Simulation summary

Within r²SCAN+rVV10, RbCuZrSe$_{3}$ (rubidium copper zirconium selenide) (Cmcm) is found to have a volume of 24.9 Å³/atom.
CaReO$_{3}$ (calcium rhenium oxide) (R$\bar{3}$c) was studied in r²SCAN, where its volume equals 11.8 Å³/atom.
Within r²SCAN, Hf2MnIr (R-3m) is found to have a volume of 17.5 Å³/atom.
Within HSEsol, LiCuSnBr$_{6}$ (lithium copper tin bromide) (R3) is found to have a volume of 26.4 Å³/atom.